crystal, symmetry, case, theory, remark, result
hexagonal Ba3(BO3)P, P63/mmc, -, r²SCAN, -, cv at 298 K 0.316 kJ/(kg K)
hexagonal Ru2B3, P63/mmc, -, r²SCAN, -, percentage change in lattice constant a for a volume change of 1% 0.39; Δc/c0 in percent at a ΔV/V0 of 1% 0.22
monoclinic HfPN3, C2/c, -, r²SCAN, -, highest polar longitudinal optical phonon frequency 1162 cm⁻¹
monoclinic Ca2LaTaO6, Pc, -, r²SCAN, -, highest polar longitudinal optical phonon frequency 755 cm⁻¹
orthorhombic Zr3WN6, Cmc21, -, r²SCAN, -, εs 25.4
CsRbVS3, C2/m, -, r2SCAN+rVV10, -, average vibrational frequency of the cesium atoms 56 cm⁻¹; average vibrational frequency of the rubidium atoms 74 cm⁻¹; average vibrational frequency of the vanadium atoms 301 cm⁻¹; average vibrational frequency of the sulfur atoms 216 cm⁻¹
orthorhombic BaYb2NiO5, Immm, -, r2SCAN+U, -, calculated minimum vertical gap between the valence and conduction bands 0.41 eV; bandgap calculated with spin–orbit coupling (SOC) 0.40 eV
CsCl-type CoAl, -, "inner-shell 2p electrons of Al atoms, reference: aluminium, in space group 225", r²SCAN, -, binding energy with respect to EF 72.11 eV; chemical shift of the core level -0.59 eV; initial-state contribution to the binding energy shift -1.17 eV; core-level shift due to final-state effects 0.58 eV
trigonal CaAgAlF6, P-31c, holes, r2SCAN + spin-orbit coupling, "The holes are so heavy that they may hop rather than move in bands, which the calculation assumes", thermoelectric power at 900 K and a carrier density of 1e+18 cm⁻³ 874 μV K⁻¹; thermoelectric power at 900 K and a carrier density of 1e+19 cm⁻³ 676 μV K⁻¹; thermoelectric power at 900 K and a carrier density of 1e+20 cm⁻³ 477 μV K⁻¹; thermoelectric power at 900 K and a carrier density of 1e+21 cm⁻³ 277 μV K⁻¹
monoclinic Cd2Ge2AsP3, C2, conduction electrons, r2SCAN + spin-orbit coupling, -, thermoelectric power at 900 K and a carrier density of 1e+18 cm⁻³ -395 μV K⁻¹; thermoelectric power at 900 K and a carrier density of 1e+19 cm⁻³ -236 μV K⁻¹; thermoelectric power at 900 K and a carrier density of 1e+20 cm⁻³ -182 μV K⁻¹
orthorhombic KSbClF3, Pbca, -, r²SCAN, -, max. phonon frequency 575 cm⁻¹; zone-center wavenumber νLO of the highest longitudinal mode 575 cm⁻¹; phonon band center 202 cm⁻¹; ΘD from the first moment of the phonon DOS 388 K; width of the widest forbidden frequency range between phonon bands 183 cm⁻¹; energy of zero-point lattice vibrations 37.7 meV atom⁻¹
rhombohedral BaCO3, R3m, -, r²SCAN, signs depend on the cell's orientation, piezoelectric constant d15 2.7 pC/N; piezoelectric constant d22 -0.3 pC/N; piezoelectric constant d31 3.5 pC/N; piezoelectric constant d33 -23.7 pC/N